Computed values

| Formula | Symmetry | Case | Theory | Remark | Result |
|---|---|---|---|---|---|
| Pb₄GeTe₅(112̄0) surface | R3̄m | 4.5 Å slab | r²SCAN | - | mean NN distance 2.961 Å; z_max − z_min of the slab's atomic positions 2.423 Å; minimum nearest-neighbour distance 2.756 Å |
| Ru₇Zr₄Si₆ | Im3̄m | Hf_Zr, site fraction 1/8 | r2SCAN+SOC | - | average DOS within approximately ±0.4 eV of the Fermi level 0.593 states/eV per atom |
| WNbGe₂Si₂ | C2/m | - | optB88-vdW | doubtful: it includes the strain energy of another functional's geometry | formation enthalpy -0.05 eV atom⁻¹ |
| Al₄Au₃La₂Ge | C222 | Ga_Al (site 3 of 3), site fraction 1/12 | r²SCAN | - | average DOS within approximately ±0.4 eV of the Fermi level 0.379 states/eV per atom |
| Zn₄Cu₄Hf | I4/mmm | Ga_Zn, site fraction 1/12 | r2SCAN+SOC | - | average DOS within approximately ±0.4 eV of the Fermi level 0.318 states/eV per atom |
| Sn₈Nb₃Ta | P422 | - | r²SCAN | - | formation enthalpy -0.05 eV atom⁻¹ |
| Ir3PtAl4 | P4/mmm | (110) surface, 8.2 Å film | HISS | - | computed energy gap 0.00 eV |
| Hf5Fe4Zn | P4/mmm | (101) surface, 12.2 Å film | HSE | - | E_vac − EF 3.90 eV |
| AlPt₂CaGe(100) surface | P4/nmm | 6.1 Å slab | rMS-RPBEl | doubtful | average DOS within approximately ±0.2 eV of the Fermi level 0.430 states/eV per atom |
| Al₃ZnSc₂ | P6₃/mmc | - | r²SCAN | - | average DOS within approximately ±0.4 eV of the Fermi level 0.637 states/eV per atom |
| Al₃NiPt₂ | R3m | - | HSE | - | average DOS within approximately ±0.4 eV of the Fermi level 0.347 states/eV per atom |
| Hg₂Zn₃Se₂Te₃ | Imm2 | - | r²SCAN | - | formation enthalpy -0.47 eV atom⁻¹ |